With r²SCAN+rVV10, we obtain for a 180° ferroelectric domain wall lying in the (11-20) plane of wurtzite AlN (the armchair inversion boundary, at -2% biaxial strain across the polar axis) (remark: this method missed its lab check) a wall-normal expansion of 3 pm.
Calculations on gaseous TiCpCl⁻ (quartet, anion of: chloro(cyclopentadienyl)titanium) with B2GP-PLYP-D3(BJ)//ωB97X-D3(BJ) (remark: the doublet is spin-contaminated, so the true gap may differ much; a ground state's spin is unsure) yield an electronic energy difference E(doublet) − E(quartet) of 0.50 eV.
Calculations on the reaction MoO2(acac)* + H2 → MoHO(OH)(acac)* on β-Si3N4(0001) with 6.0 OH and 6.0 NH per nm², carrying the product of O-H* + MoO2(acac)2 → O-MoO2(acac)* + Hacac (1.50 nm² cell) with HSE06-D3(BJ)//r²SCAN+rVV10 (remark: not checked against measurements; the slab has a lower form) yield an activation barrier from the adsorbed state of 1.59 eV, an ETS relative to the separated reactants of 1.53 eV and a reaction energy with the products still adsorbed, referenced to the separated reactants of 0.23 eV.
With ωB97M-V/SMD//B3LYP-D4, we obtain for the reaction of H3PO4 with the Si(OH)2O(SiH2O)2 ring (a cluster representing strained SiO2) in water that breaks the Si–O bond of Si(OH)2-O (3 further explicit waters, etchant at 1 mol/L, associative path) (remark: this method missed its lab check) a contribution of the gas-phase electronic energy to Δ‡G at T = 25 °C of -24.5 kJ/mol, a continuum solvation contribution to ΔG‡ at 25 °C of 39.2 kJ/mol, a ΔZPVE term in ΔG‡ (25 °C) of 2.9 kJ/mol, a thermal enthalpy contribution to the Gibbs free energy of activation at 25 °C of -5.6 kJ/mol and an entropy term (-TΔS) of the free energy barrier at 25 °C of 67.8 kJ/mol.
Calculations on the reactant complex of the gas-phase abstraction Pt(CH3)2(cod) + Cl → Pt(CH2)(CH3)(cod) + HCl (doublet; cod: 1,5-cyclooctadiene) with r²SCAN-D4//ωB97X-D3(BJ) (remark: not checked against measurements) yield an enthalpy relative to the separated reactants at 298 K of -152.9 kJ/mol.
Calculations on an isolated pair of neutral S and Tl atoms (lowest electronic state found, relative to the separate atoms) with scalar-relativistic Hartree-Fock (remark: not checked against measurements; lacks spin-orbit coupling, which matters here) yield an interatomic potential at 1 Å of 150.2 eV, an interatomic potential at 1.1 Å of 97.56 eV, an interatomic potential at 1.2 Å of 64.41 eV, an interatomic potential at 1.3 Å of 42.69 eV, an interatomic potential at 1.4 Å of 28.03 eV and an interatomic potential at 1.5 Å of 18.01 eV.
Calculations on CH2CH(a) → CH2(a) + CH(a) at the Si-terminated MoSi2(112) surface, tetragonal polymorph with optB88-vdW//rev-vdW-DF2 (remark: not checked against measurements; the surface itself rearranges) yield a ΔEr (each adsorbed species calculated separately) of -0.30 eV.
Calculations on P in place of one N atom in the top plane of the N-terminated ε-TaN(10-11) surface with r²SCAN+rVV10 on rescaled rev-vdW-DF2 geometries (remark: the same calculation in rev-vdW-DF2 missed its lab check on pure metals) yield a substitution energy (P taken from gaseous PH3 minus 3/2 H2, N returned to gaseous NH3 minus 3/2 H2) of -0.09 eV and an energy of segregation from the corresponding site 4.8 Å deep to this site (negative if favorable) of -3.36 eV.
Calculations on gaseous TiH2 (name: titanium dihydride) with ωB97M-V//ωB97X-D3(BJ) (remark: a ground state's spin is unsure; spin-contaminated) yield a ΔE_relax (anion, neutral geometry → anion geometry) of -0.06 eV.
Calculations on an In atom (bonded to 5 O and 1 H; to 6 O without the defect; 2.08 Å from the defect) at an O vacancy holding one H (charge +1; as H on metal; the missing O was bonded to 4 In; nearest metals In at 2.0 Å, In at 2.3 Å, In at 2.6 Å, In at 2.7 Å and Ga at 3.4 Å) in amorphous In-Ga-Zn oxide (In:Ga:Zn = 10:1:1) with DFT (r2SCAN) (remark: not checked against measurements; a learned potential made the glass; without the cell's charged background, about 0.2 eV higher per unit of positive charge; with the core hole its sign may differ) yield an In 1s binding energy shift in the initial-state approximation, relative to the In mean in the pristine film of 0.11 eV and an In 1s binding energy shift in the initial-state approximation, relative to the same atom without the defect of 0.36 eV.
Calculations on gas-phase ligand exchange between SiF4 and Zn(C2H5)2 to form SiF3CH2CH3 and Zn(C2H5)F with ωB97M-V//ωB97X-D3(BJ) (remark: not checked against measurements) yield a reaction enthalpy ΔHr (298 K) of 9.2 kJ/mol, a reaction Gibbs free energy (T = 100 °C, p = 1 bar) of 3.8 kJ/mol, a reaction Gibbs free energy (T = 200 °C, p = 1 bar) of 2.1 kJ/mol, a reaction Gibbs free energy (T = 300 °C, p = 1 bar) of 0.3 kJ/mol and a reaction Gibbs free energy (T = 400 °C, p = 1 bar) of -1.5 kJ/mol.
With HSE06 + transition-state theory with r²SCAN prefactors, we obtain for vacant O site in amorphous In–Ga–Zn oxide (In:Ga:Zn = 3:1:2) (168-atom sample no. 6) (remark: a learned potential made the glass; not checked against measurements; corrected for the glass's own relaxation; a lower path may be missing) an activation energy for defect diffusion (charge +2, 100–400 °C) of 1.45 eV and a log10 D0 (cm²/s), q = +2, 100–400 °C of -1.0.